First-principles data

ε-tungsten hemicarbide, wavelength: 633, thickness: 10
functional: PBEsol, from the optical spectrum
intraband plasma energy ħω_p: 5.01 eV

wollastonite (CaSiO3) (P-1)
functional: a photodiode's simulation (drift-diffusion, with HSE06's gap and AMSET on r2SCAN's bands)
remark: for evenly absorbed light, since the calculation absorbs none
photodiode 3 dB bandwidth: 0.43 GHz
saturation current density J_sat: 134.1 A/cm²

Zr2Hf2C3O (R-3m, no. 166)
functional: DFT-r2SCAN
volume per atom: 12.6 Å3/atom

InYSe2 (R-3m, no. 166)
functional: DFT-r2SCAN
density ρ: 5.25 g/cm³
decomposition energy ΔE_d (compound minus competing phases): 36 meV/atom
atomization energy per atom: 4.41 eV/atom